Computed values

Task: estimate the MACE-MPA-0 (machine-learned potential) result for substitutional Sb on the S site (site 6 of 7) in Mo3NbS7Se (P3m1, trigonal) (substitution level 1/21) (remark: doubtful: it includes the strain energy of another functional's geometry).
Answer: substitution energy 1.41 eV

Q: What does DFT (LDA) give for substitutional Si on the Al site (4-fold site) in Al2InCaAs (P3m1, trigonal) (substitution level 1/12) (remark: doubtful: it includes the strain energy of another functional's geometry)?
A: The substitution energy is 0.50 eV.